First-principles data

cubic diamond (carbon), substitutional Ti (Ti_C), charge +1, spin 1/2, about C1 symmetry, nucleus: C with 4 C at 1.48 to 1.57 Å, 2.68 Å from the atom with the most spin | HSE | principal ¹³C hyperfine coupling constant of smallest magnitude 7.34 MHz | ¹³C hyperfine principal value A2 (intermediate in magnitude) 7.58 MHz | A(¹³C) principal value (largest in magnitude) 9.46 MHz | core-polarization contribution to the ¹³C isotropic hyperfine coupling constant -0.22 MHz
zincblende indium monophosphide, N–Si defect pair (N_P–Si_In), charge +1, C3v symmetry, local vibrational mode: the 3rd highest of 6 | HSE06 at r2SCAN's lattice (remark: may lie within the host's longitudinal optical band) | vibrational wavenumber in the harmonic approximation using a cell with 64 sites and a single k point 360 1/cm
Si(100)-(2×1) with two Cl atoms per dimer, one at each end, surface Si atom (bonded to 3 Si, and to O of the adsorbate; 1.8 Å below the adsorbate-free surface's top heavy atom) beside reacted Ti(OMe)4 (turned into C4H12ClO4Ti (with Cl from the slab, on Si)), coverage 0.85 × 10¹⁴ cm⁻² | r2SCAN ΔSCF on r2SCAN+rVV10 geometries (remark: its lab check passed, but had no case like this; other products may be lower) | Si 2p3/2 core-level binding energy (CLBE, from the surface's pre-adsorption vacuum level, aligned to one measured peak) 105.93 eV | silicon 2p3/2 core-electron binding energy shift (ΔCEBE) from the same level in the substrate 1.01 eV | Si 2p3/2 core-level shift excluding final-state screening, relative to the same line of the substrate 0.73 eV | final-state term of ΔEB(Si 2p3/2) relative to the substrate peak 0.28 eV
gas-phase protolysis Cu(P(CH3)3)Cp + HCOOH → Cu(P(CH3)3)(HCOO) + CpH | transition-state theory with Eckart tunneling on ωB97M-V//ωB97X-D3(BJ) (remark: this method missed its lab check on rates) | base-10 logarithm of the high-pressure-limit probability of reaction per collision at 100 °C -7.4 | base-10 logarithm of the high-pressure-limit probability of reaction per collision at 200 °C -6.8 | base-10 logarithm of the high-pressure-limit probability of reaction per collision at 300 °C -6.5 | base-10 logarithm of the high-pressure-limit probability of reaction per collision at 400 °C -6.2
α-cristobalite SiO2(101) at a hydroxyl coverage of 4.9 nm⁻² (one OH per silanol Si), reaction O-Ta(NMe2)3(OH)* + H2O → O-Ta(NMe2)2(OH)2* + HNMe2 (co-reactant's ligand exchange; following O-H* + Ta(NMe2)5 → O-Ta(NMe2)4* + HNMe2 and then O-Ta(NMe2)4* + H2O → O-Ta(NMe2)3(OH)* + HNMe2; the grafted Ta is bonded to one O of the surface), 1.63 nm² surface cell | r2SCAN+rVV10 | new Ta-O bond length in the product 1.95 angstrom | new H-O bond length in the product 0.98 angstrom
amorphous Ga-Zn oxide (Ga:Zn = 1:5), Zn atom (bonded to 4 O at 1.91 to 2.14 Å), defect-free, quenched sample 3 | HSE06 on r2SCAN geometries (remark: such values missed their lab check; a learned potential made the glass) | zinc-67 quadrupolar coupling C_Q 44.7 MHz
a-Al2O3 functionalized with OH at 7.2 groups/nm², C atom (in C16H41N4Ta; bonded to 3 H and C; one of 9 alike) of reacted Ta(NtBu)(NEt2)3 (turned into C16H41N4Ta (with H2 from the slab, on O)), coverage 0.45 × 10¹⁴ cm⁻² | r2SCAN ΔSCF on r2SCAN+rVV10 geometries (remark: its lab check passed, but had no case like this; one small patch, and a learned potential made the glass; the surface is metastable, as it has a lower form; other products may be lower) | C 1s core-level binding energy (CLBE, from the surface's pre-adsorption vacuum level, aligned to one measured peak) 289.75 eV
adsorbed H atom on B-precovered Ir(211), B precoverage 3.7 × 10¹⁴ cm⁻², 1.09 nm² surface supercell | r2SCAN+rVV10//rev-vdW-DF2 (remark: the same calculation in rev-vdW-DF2 missed its lab check on clean surfaces) | ΔE_form, H2(g) reference -0.84 eV | shift in adsorption energy vs. the clean surface (positive if weaker) 0.07 eV
OH adsorbed on the Mo(321) surface precovered with 10.8 × 10^14 F atoms/cm², 1.11 nm² surface supercell | optB88-vdW//rev-vdW-DF2 (remark: the same calculation in rev-vdW-DF2 missed its lab check on clean surfaces) | E_f (vs. H2O(g), H2(g)) -1.05 eV | shift in adsorption energy vs. the clean surface (positive if weaker) 0.81 eV
HfO2(-111) (monoclinic, fluorinated, 18.3 F/nm²), one impact of a neutral 25 eV Xe atom, straight down the normal, aimed 1.14 Å off the F atom sitting 1.0 Å above the top and 1.30 Å off the Hf atom sitting 0.5 Å below the top, slab at 0 K | r2SCAN molecular dynamics (remark: not checked against measurements; one trajectory, not a mean) | polar exit angle θf of scattered Xe, measured from the normal 17 degrees | angular deflection of the scattered xenon from its initial direction 163 degrees
gaseous Si(CH2SiMe3)F3, name: trifluoro(trimethylsilylmethyl)silane | binary-encounter-Bethe (BEB) theory on G0W0 levels//ωB97X-D3(BJ) (remark: not checked against measurements) | total EI cross section (100 eV) 20.2 Å² | total EI cross section (200 eV) 16.6 Å² | total EI cross section (500 eV) 10.0 Å² | total EI cross section (1000 eV) 6.16 Å²
amorphous In-Ga-Zn oxide (In:Ga:Zn = 1:4:1), Ga atom (bonded to 5 O at 1.81 to 2.07 Å), defect-free, quenched sample 7 | HSE06 on r2SCAN geometries (remark: such values missed their lab check; a learned potential made the glass) | ⁷¹Ga C_Q -24.9 MHz
MgO [Fm-3m], Ga on Mg's site next to Na on Mg's site, charge -1, spin 1/2, about C2v symmetry, nucleus: Ga with 6 O at 2.08 to 2.29 Å, part of the defect and with the most spin | DD-PBE0 on HSE06 geometries (remark: this charge is never the stable one) | net unpaired spin inside the atomic Voronoi polyhedron 0.406 electrons
c-boron nitride, N vacancy (V_N), N↑ − N↓ equivalent to 0 μB at q = +1 and 1 μB at q = 0 | r²SCAN (remark: such values missed their lab check) | Franck–Condon relaxation energy in charge state +1 after a vertical transition from charge state 0 1.02 eV | electron–phonon coupling strength (Huang–Rhys factor) in charge state +1, from the geometry of charge state 0 12 | ħω_eff, charge state q = +1, along the +1/0 configuration coordinate 80 meV | Franck–Condon relaxation energy in charge state 0 after a vertical transition from charge state +1 0.70 eV | electron–phonon coupling strength (Huang–Rhys factor) in charge state 0, from the geometry of charge state +1 9.0 | ħω_eff, charge state q = 0, along the +1/0 configuration coordinate 68 meV
Ga+V co-substituted ZrO2 with the tetragonal P42/nmc structure (cation-site fractions: 9.38% Ga, 9.38% V), fully relaxed, single Zr26Ga3V3O64 SQS | r2SCAN+rVV10 (remark: the tetragonal cell is distorted, and is tetragonal only on average) | Q_Bader(Ga), mean 1.99 e | Q_Bader(Zr), mean 2.69 e | Q_Bader(V), mean 2.36 e | Q_Bader(O), mean -1.30 e
shorted thin-film capacitor of wurtzite-structured AlN(0001) with Ti-terminated TiN(111) as top and bottom electrodes, 8 cation planes thick, rock-salt TiN strained to fit the film, abrupt single-domain model, with 1 N added for each outermost cation at its top interface, polarized toward the top interface | PBEsol on r2SCAN+rVV10 geometries (remark: the same calculation in HSE06 missed its lab check) | electron Schottky barrier height with polarization pointing away from the interface 1.86 eV | Schottky barrier for electrons ΦBn (P toward the contact) 2.71 eV | φBp at the interface where P points from the electrode into the film 2.38 eV | hole SBH at the interface on the head side of the polarization vector 1.53 eV
amorphous In-Ga-Zn oxide (In:Ga:Zn = 1:3:2), O atom (bonded to 1 In, 1 Ga and 2 Zn; 3.82 Å from the defect) at an O vacancy (charge 0; the missing O was bonded to 2 In, 1 Ga and 1 Zn; nearest metals In at 1.8 Å, Zn at 1.9 Å, In at 2.3 Å, Zn at 3.2 Å and Ga at 3.2 Å) | LAK on r2SCAN geometries (remark: such values missed their lab check; a learned potential made the glass; includes a lasting rearrangement of the glass) | C_Q (e²qQ/h) of ¹⁷O -2.35 MHz
bare rutile GeO2(110), reaction Ge(hfac)3* + Hhfac(g) → Ge(hfac)4* + H* (on O) at a top Ge atom (originally bonded to 5 O), 1.43 nm² cell | rev-vdW-DF2//r2SCAN+rVV10 (remark: not checked against measurements; a state may be metastable; crowded by its periodic images; sensitive to the slab's thickness) | energy change on ligand uptake -0.12 eV
cubic PtAl [P213], suspended (100)-oriented film, 0.73 nm in thickness,, 6 atomic layers, both surfaces ending in Al/Pt, truncated 0.92 Å above the next Al/Pt layer, ordered top-side H adsorbate layer, 4.2 × 10¹⁴ atoms/cm² | RPBE on rescaled r2SCAN geometries (remark: this method missed its lab check on elements' work functions) | average work function of the top and bottom surfaces 4.64 eV
amorphous phase of In-Ga-Zn-O with 4:2:3 cation stoichiometry, In atom (bonded to 6 O; to 5 O without the defect; 3.93 Å from the defect) at an O vacancy with one H 2.7 Å away (charge -1; as H on metal; the missing O was bonded to 1 In, 1 Ga and 1 Zn; the metals nearest to the vacant site are Zn at 1.8 Å, In at 1.8 Å, In at 2.8 Å, In at 2.9 Å and Ga at 3.1 Å) | r²SCAN (remark: such values missed their lab check, which had only other elements; a learned potential made the glass; metals trap two of the electrons, and in HSE06 such forms are almost never as stable as charge +1) | ¹¹⁵In quadrupolar coupling constant C_Q -133 MHz | EFG asymmetry parameter η 0.45
gas-phase dissociation SeH(NHtBu)⁺ → SeH⁺ + NHtBu | ωB97M-V//ωB97X-D3(BJ) (remark: not checked against measurements; the ion is at best metastable) | E_diss at 0 K 4.27 eV
H interstitial close to the Si(001)/HfO2 interface, interface 2, a-HfO2 on the lower Si(001) face, 0.6 Å into the HfO2, charge +1: bonded to 1 O, charge -1: bonded to 1 Si | r²SCAN (remark: one site in one model; the same calculation in HSE06 missed its lab check) | defect effective U parameter centered on charge state 0 -1.45 eV
*CHCHCH → *CHCHC + *H on Mo5Si3(110) (Si-terminated) | harmonic transition-state theory on r2SCAN+rVV10//rev-vdW-DF2 (remark: the same calculation in rev-vdW-DF2 missed its lab check on barriers; the barrier may be too low, as DFT didn't follow the whole path; the barrier may be far too high, as the path may not begin at the reactant's lowest pose) | log10 of the forward rate constant in s⁻¹ at 200 °C 2.9 | log10 of the forward rate constant in s⁻¹ at 300 °C 4.7 | log10 of the forward rate constant in s⁻¹ at 400 °C 6.0 | log₁₀(k_−1/s⁻¹), reverse step, per site with θ = 1 for each reacting adsorbate, T = 300 °C 5.0
amorphous ternary oxide containing gallium and zinc in a mole ratio of 2 to 1, Ga atom (bonded to 4 O at 1.83 to 1.89 Å), defect-free quenched configuration #4 | r²SCAN (remark: such values missed their lab check; a learned potential made the glass) | ⁷¹Ga C_Q 18.2 MHz | EFG asymmetry parameter η 0.50